Simulation summary

## Hf(NMe2)4 adsorbed on bare Ge(111), with adatoms and rest atoms (2×2), coverage 0.60 per nm², intact
HSE06-D3//r2SCAN+rVV10 results
remark: the same calculation in r2SCAN+rVV10 missed its lab check
adsorption energy (negative if bound): -1.58 eV

## amorphous In-Ga-Zn oxide (In:Ga:Zn = 2:3:1), In atom (with a share of the trapped electrons; neighbours O at 2.12, 2.22, 2.30 and 2.40 Å; nearest metal Ga at 2.75 Å; 1.8 Å from the defect) at an O vacancy (charge 0; the missing O was bonded to 1 In, 1 Ga and 1 Zn; nearest metals In at 1.8 Å, Ga at 2.0 Å, Zn at 2.2 Å, In at 3.3 Å and In at 3.5 Å)
LAK ΔSCF on r2SCAN geometries results
remark: not checked against measurements; a learned potential made the glass; includes a lasting rearrangement of the glass
core-level In 3d binding-energy shift (relative to its element's mean in the defect-free film): 0.12 eV

## Au monomer at a close-packed step on Ag(100)
r2SCAN+rVV10 results
remark: this method missed its lab check on metal adatoms
adsorption energy at the step's foot, from the free atom (negative if bound): -3.754 eV

## elemental silicon, Se–As defect pair (Se_Si–As_Si), charge 0, spin 1/2, about C3v symmetry, nucleus: Si with 4 Si at 2.36 Å, 3.68 Å from the atom with the most spin, mean of 6 alike
PBEsol on HSE06 geometries results
remark: probably depends on the cell's size
net spin on the atom (in its Voronoi cell): 0.012 electrons

## a free-standing (010) film of 6 cation layers cut from polar orthorhombic (Pca21) HfO2, polar axis c, with 2 × (O added as a peroxide) on each face per 26 Å² cell
one-shot HSE06 on r2SCAN+rVV10 orbitals and geometries results
remark: not checked against measurements; the bare film is only metastable
energy change from the bare film (per O added as a peroxide, taking up O2, negative if favorable): 0.290 eV
change in ionisation energy from the bare film (from the bulk band edge, mean of both faces): 1.05 eV

## TiN(111) slab capped by a complete layer of NH in place of the next N plane, Cl atom (in ClF, which has no bond to the surface; bonded to F; accepting 2 H bonds from N) of reacted ClF3 (split into ClF2 (on Ti) and F (on Ti)), surface concentration Γ = 1.08 nm⁻²
r2SCAN ΔSCF on r2SCAN+rVV10 geometries results
remark: its lab check passed, but had no case like this; an idealized termination; other products may be lower; a charge-transfer final state, so the main line may lie higher
core-level Cl 2p3/2 binding energy (from the Fermi level, calibrated to one measured line): 198.94 eV

## theta-aluminum(III) oxide (C2/m, monoclinic), Pt interstitial migration, path: the lowest for long-range travel along one line, charge 0
GGA-PBEsol results
remark: not checked against measurements
migration barrier: 0.96 eV
migration volume (positive if pressure raises the barrier): 2.0 Å³
slope of the migration barrier with tensile biaxial strain in the (001) plane: -34 meV/%
slope of the migration barrier with tensile strain under uniaxial stress along [100]: -15 meV/%

## a regular Sn-Al bond with added 2 H near the interface of amorphous Al2O3 on SnO(001), 0.7 Å into the SnO from interface 1
HSE06+D3(BJ) results
remark: one site in one model; shallow levels aren't counted; the passivant doesn't stay bonded at the defect; the defect moves or rebonds away from this site
stable charge across the gap of SnO: 2 e

## aluminium nitride, vacancy–Zr defect pair (V_Al–Zr_Al), charge 0, spin 1, about Cs symmetry, nucleus: Al with 4 N at 1.87 to 1.89 Å, 1.87 Å from the atom with the most spin, mean of 2 alike, the higher in isotropic coupling's size of 2 such
HSE06 results
remark: the isotropic part lacks core polarization
isotropic ²⁷Al hyperfine coupling a: -14.9 MHz
axial ²⁷Al hyperfine coupling b (A∥ = a + 2b): 0.57 MHz

## the aqueous cleavage of the Si-Si bond of Si(OH)3-SiH(SiH3)2 (a cluster model of silicon) by F⁻, 3 further explicit waters, etchant at 1 mol/L, associative path
ωB97M-V/SMD//B3LYP-D4 results
remark: this method missed its lab check
electronic energy of the reactant complex relative to the separated reactants: -61.1 kJ/mol
electronic energy of the first transition state relative to the separated reactants (Si-F forms): -44.1 kJ/mol
electronic energy of the first intermediate relative to the separated reactants (adduct): -55.2 kJ/mol
electronic energy of the second transition state relative to the separated reactants (Si-Si breaks): -45.9 kJ/mol
electronic energy of the second intermediate relative to the separated reactants (with the bond broken and a new group on the center): -76.7 kJ/mol
electronic energy of the third transition state relative to the separated reactants (H transfer): -47.6 kJ/mol

## TaI₅* → TaI₄* + I* step on Si-terminated TaSi₂(101̄2) at a CH₃ precoverage of 6.5 nm⁻², periodic surface cell of 1.53 square nanometres
harmonic transition-state theory on r2SCAN+rVV10//rev-vdW-DF2 results
remark: the same calculation in rev-vdW-DF2 missed its lab check on clean surfaces' barriers; the surface itself rearranges; an adsorbed state may be short-lived; may be too fast, as any rise to the separated fragments isn't counted
log10 of the forward rate constant in s⁻¹ (200 °C): 10.5
log10 of the forward rate constant in s⁻¹ (300 °C): 10.8
log10 of the forward rate constant in s⁻¹ (400 °C): 11.1

## Si dangling bond (backed by two O and one Si) with added NH2 near the interface of SiO2 on Si0.75Ge0.25(110) strained to Si, 1.4 Å deep in a-SiO₂, measured from interface 1
HSE06 results
remark: one site in one model; the site was built around H, so may be tight; a lower structure may be missing; not checked against measurements
binding energy (positive if bound) relative to a free NH2 radical (charge 0 before and after): 4.32 eV
binding energy (positive if bound) relative to a free NH2 radical (Fermi level at the VBM of Si0.75Ge0.25): 3.98 eV
binding energy (positive if bound) relative to a free NH2 radical (Fermi level at mid-gap of Si0.75Ge0.25): 4.32 eV
binding energy (positive if bound) relative to a free NH2 radical (Fermi level at the CBM of Si0.75Ge0.25): 4.32 eV

## zirconium disilicide (Cmcm, orthorhombic), O atoms randomly occupying interstitial sites, concentration of 5.9 per 100 host sites, no thermal vibrations, isotropic average
LDA + Kubo-Greenwood on PBEsol geometries results
remark: not checked against measurements
residual resistivity: 105 μΩ cm
residual resistivity per defect concentration: 18 μΩ cm per % of sites

## N-decorated Σ9 (114)[11̄0] symmetric tilt grain boundary in fcc Cu, interstitial, 0.92 solute atoms/nm²
r2SCAN + Landauer transport results
remark: this method missed its lab check on pure metals' clean boundaries; a lower structure may exist; may not be converged
specific resistance added to the clean boundary's: 0.135 fΩ m²
specific resistance: 0.253 fΩ m²
mean electron reflection probability: 22.3 %
Landauer conductance per area: 0.8800 ×10¹⁵ S/m²

## W2C (P-31m), Na on W's site
RPBE on r2SCAN geometries results
remark: not checked against measurements
solution energy (against bulk Na and bulk W): 1.92 eV

## amorphous In-Zn-O with In:Zn = 1:2, O atom (neighbours Zn at 1.92 Å (which has 3 O), In at 2.10 Å (5 O), Zn at 2.11 Å (5 O), In at 2.19 Å (5 O); 2.94 Å from the defect) at an O vacancy holding one H (charge +1; as H on metal; the missing O was bonded to 1 In and 3 Zn; nearest metals Zn at 1.9 Å, Zn at 1.9 Å, In at 2.4 Å, Zn at 2.8 Å and In at 3.0 Å)
LAK on r2SCAN geometries results
remark: such values missed their lab check; a learned potential made the glass; includes a lasting rearrangement of the glass
quadrupole coupling C_Q of ¹⁷O: 1.19 MHz
field-gradient asymmetry η: 0.72

## amorphous In-Zn oxide (In:Zn = 1:1), O atom (bonded to 2 In and 2 Zn; 3.72 Å from the defect) at an O vacancy with one H 2.0 Å away (charge -1; as H on metal; the missing O was bonded to 3 In and 1 Zn; the metals nearest to the vacant site are Zn at 1.5 Å, In at 2.0 Å, In at 2.3 Å, In at 2.8 Å and In at 3.0 Å)
r²SCAN results
remark: such values missed their lab check; a learned potential made the glass; it may ionize in a larger cell; metals trap two of the electrons, and in HSE06 such forms are almost never as stable as charge +1; the sign means little, as η is near 1
quadrupole coupling C_Q of ¹⁷O: -1.60 MHz
field-gradient asymmetry η: 0.92

## polar orthorhombic (Pca21) ZrO₂ with Ba on 6.25% of the cation sites and Nb on 12.5% of the cation sites, no applied stress, one SQS realization with cell contents Zr₂₆Nb₄Ba₂O₆₄
HSE06 results
remark: not checked against measurements
theoretical band gap (counting any defect levels): 4.2 eV

## reaction Ta(N(CH3)2)5(NH2)* + H* → Ta(N(CH3)2)4(NH2)* + HN(CH3)2* on N-terminated ε-TaN(10-11)
optB88-vdW//rev-vdW-DF2 results
remark: the same calculation in rev-vdW-DF2 missed its lab check; only an estimate, as no saddle converged
activation barrier from the separately adsorbed reactants: 0.44 eV

## Si2N2O (Cmc21), F on O's site next to O on N's site, charge +1, spin 1/2, about C1 symmetry, nucleus: O with 3 Si at 1.72 to 1.86 Å, part of the defect, 1.86 Å from the atom with the most spin
HSE06 results
remark: this charge is never the stable one
isotropic ¹⁷O hyperfine coupling a: -164 MHz
axial ¹⁷O hyperfine coupling b (A∥ = a + 2b): -13.4 MHz
quadrupole coupling eQVzz/h of ¹⁷O: 5.94 MHz
field-gradient asymmetry η: 0.29
net spin on the atom (in its Voronoi cell): 0.108 electrons
net s spin on the atom (in its PAW sphere): 0.017 electrons

## a Ga vacancy with added H near the interface of Al2O3 on As-terminated In0.5Ga0.5As(001), 5.4 Å into the In0.5Ga0.5As from interface 1, the upper As-terminated (001) face of In0.5Ga0.5As against Al2O3
HISS results
remark: one site in one model; a metastable level in HSE06; the same calculation in HSE06 missed its lab check
transition level above valence band of In0.5Ga0.5As (-1/-2): 0.47 eV

## gaseous Ru(CO)4(py), name: tetracarbonyl(pyridine)ruthenium
binary-encounter-Bethe (BEB) theory on Hartree-Fock orbitals with an ωB97M-V threshold results
remark: not checked against measurements
total electron-impact ionization cross section at 50 eV: 23.9 Å²
total electron-impact ionization cross section at 70 eV: 26.3 Å²
total electron-impact ionization cross section at 100 eV: 26.5 Å²
total electron-impact ionization cross section at 200 eV: 22.2 Å²
total electron-impact ionization cross section at 500 eV: 13.6 Å²
total electron-impact ionization cross section at 1000 eV: 8.40 Å²

## short-circuited Pt(111)/wurtzite Al₀.₆₇Sc₀.₃₃N(0001)/Pt(111) capacitor, 8 cation planes thick, ordered alloy with zigzag chains of the rarer cation, fcc Pt strained to fit the film, single domain, with In in place of all the outermost cations at its top interface, polarized away from the top interface, planes counted from the interface that the polarization points away from
r2SCAN+rVV10 results
remark: not checked against measurements; an interface reacted
mean cation Bader charge in cation plane 7: 2.23 e
mean cation Bader charge in cation plane 8: 2.19 e

## amorphous multicomponent oxide with In, Ga and Zn cations in a mole ratio of 3:2:1, O atom (bonded to 2 In, 1 Ga and 1 Zn; 3.39 Å from the defect) at interstitial H (charge +1; as a hydroxyl; nearest metals Ga at 2.4 Å, In at 2.5 Å, In at 2.8 Å, In at 2.9 Å and In at 3.0 Å)
HSE06 on r2SCAN geometries results
remark: such values missed their lab check; a learned potential made the glass
quadrupole coupling C_Q of ¹⁷O: -2.55 MHz

## single-layer NbOI₂-type NbOClI with Cl up and I down, coherent reversal path at constant lattice
r²SCAN results
remark: not checked against measurements
switching barrier: 23.23 meV per 8-atom cell

## near-interface Si vacancy with 2 added H in an amorphous SiO₂/amorphous InGaZnO₄ stack, 1.8 Å deep in a-SiO₂, measured from interface 1
HSE06 results
remark: one site in one model; shallow levels aren't counted; includes a wider rearrangement of the stack
stable charge with the Fermi level at the VBM of amorphous InGaZnO4: 2 e
stable charge with the Fermi level at the CBM of amorphous InGaZnO4: -2 e

## aqueous [Ce(C10H13N2O8)(H2O)2], dodecahedral, doublet, ligand bound by 2 amine N and 4 carboxyl O, protonated at carboxyl O; ligand, in any protonation state: ethylenediaminetetraacetate
ωB97M-V/SMD//B3LYP-D4 with 12 explicit outer waters results
total intrinsic atomic orbital charge on the outer waters: -0.12 e

## clean AlAs(001)-c(4×4)β, reaction P2(g) → P2* (adsorption of a growth species), computational cell spanning 1.28 nm^2
RPBE//r2SCAN+rVV10 results
remark: not checked against measurements; a bond of the slab itself opens
adsorption energy (negative if bound): -0.10 eV

## intermediate of the gas-phase ligand exchange Ru(C2H5)Cp(CO)2 + Al(CH3)3 → Ru(C2H5)(CH3)(CO)2 + Al(CH3)2Cp, spin singlet, original and newly formed bonds coexisting
ωB97X-D3(BJ) results
Ru-C distance (bond that the reaction breaks): 2.53 Å
Ru-C Mayer bond order (bond that the reaction breaks): 0.54
Al-C distance (bond that the reaction breaks): 2.07 Å
Al-C Mayer bond order (bond that the reaction breaks): 0.73
Ru-C distance (bond that the reaction forms): 2.34 Å
Ru-C Mayer bond order (bond that the reaction forms): 0.39

## the aqueous cleavage of the Sn-O bond of Sn(OH)3-OIn(OH)2(H2O) (a cluster model of an oxide of In, Ga, Zn or Sn, such as IGZO or ITO) by HF2⁻, 3 further explicit waters, etchant at 1 mol/L, a path on which the metal first binds the new group
ωB97M-V/SMD//B3LYP-D4 results
remark: this method missed its lab check; includes the metal's uptake of water; the metal may hold too few waters; forms with a further bridge, which can be much lower, were left out
Gibbs energy of the product complex relative to the separated reactants (25 °C): -121.9 kJ/mol

## reaction MoH2Cp2* + H* → MoH2(Cp)* + CpH* on Mo(110)
r2SCAN+rVV10//rev-vdW-DF2 results
remark: the same calculation in rev-vdW-DF2 missed its lab check; an adsorbate's ring lies on the surface, and has nearly left its metal; the saddle is only one stage's, and another may be higher; the barrier may be far too high, as the path may not begin at the reactant's lowest pose; DFT didn't follow the whole path
activation barrier from the separately adsorbed reactants: 1.16 eV

## amorphous multicomponent oxide with In, Ga and Zn cations in a mole ratio of 10:1:1, O atom (bonded to 3 In and 1 Ga; 3.08 Å from the defect) at an O vacancy with one H 2.5 Å away (charge -1; as H on metal; the missing O was bonded to 2 In and 1 Ga; the metals nearest to the vacant site are In at 1.4 Å, Ga at 1.6 Å, In at 2.2 Å, In at 3.2 Å and In at 3.5 Å)
LAK on r2SCAN geometries results
remark: such values missed their lab check; a learned potential made the glass; metals trap two of the electrons, and in HSE06 such forms are almost never as stable as charge +1
quadrupole coupling C_Q of ¹⁷O: -3.45 MHz